Computed values

rhombohedral TiNbC$_{2}$ (titanium niobium carbide) (space group No. 160), same cell size and shape as TiCrC$_{2}$ | r2SCAN meta-GGA | average nearest-neighbour interatomic distance: 2.062 angstrom | average Nb-site bond length (6 nearest neighbors): 2.137 angstrom
tetragonal BrK$_{2}$ORb (space group No. 123) | GAM | mean atomic volume: 32 Å³ per atom
rhombohedral Be$_{3}$HgS$_{3}$Se (space group No. 160) | DFT (PBEsol) | electron effective mass m*: 0.16 m0
rhombohedral MgSnBr$_{6}$ (magnesium tin bromide) (space group No. 148), (0001) biaxial strain, ε$_{∥}$ = +3%, ε$_{⊥}$ = 0 | r2SCAN meta-GGA | average nearest-neighbour interatomic distance: 2.664 angstrom | shortest center-to-vertex distance in the Sn coordination polyhedron: 2.655 angstrom | longest Sn–neighbour distance in the first coordination sphere: 2.655 angstrom